DFT results

At the r²SCAN+rVV10 with HSE06 band edges level, Ba on K's site in K2ThSeS2 (C2/m) (site 2d at 0 0.5 0.5, in the growth that favours it most) (remark: further charges may be stable) shows a formation energy with the Fermi level at midgap of -0.63 eV.
At the r²SCAN+U level, a (0001) slab of MoF3 (molybdenum trifluoride) (R-3c) (outermost layer half a plane of F, subsurface Mo) shows an E − E_VBM of occupied surface states of 0.99 eV, an offset of the empty surface band minimum below the bulk CBM of 1.38 eV and a mean in-plane tensile surface stress of 1.3 N/m.
According to DFT-r2SCAN, Ca3Zn9Al2(001) (Immm) (outermost layer Ca, subsurface 2 Zn) has a work function of 3.2 eV.
According to DFT-r2SCAN, the (110) surface of LaPt4Ge12 (Im-3) (ending in half a plane of Ge over 2 Ge) has a work function of 4.5 eV.